Simulation summary

formula, case, theory, remark, result
β-ZrF4(100) surface, "ligand transfer F* + In(CH3)3 → CH3* + InF(CH3)2, which hands CH3 to a top Zr atom (originally bonded to 6 F), 1.54 nm² surface cell", rev-vdW-DF2//r2SCAN+rVV10, r2SCAN+rVV10 missed its lab check on barriers; a lower path may exist, E(TS) − E(adsorbed state) 0.29 eV; TS energy relative to separated reactants -0.56 eV; ETS − E_products(ads) 0.09 eV
amorphous In-Ga-Zn oxide (In:Ga:Zn = 3:2:1), "Ga atom (bonded to 5 O; to 4 O without the defect; 3.94 Å from the defect) at an O vacancy (charge +2; the missing O was bonded to 3 In and 1 Ga; nearest metals In at 2.3 Å, In at 2.4 Å, Ga at 2.4 Å, In at 2.5 Å and Ga at 3.7 Å)", r²SCAN, such values missed their lab check; a learned potential made the glass, C_Q(⁷¹Ga) -7.8 MHz; EFG asymmetry parameter η 0.39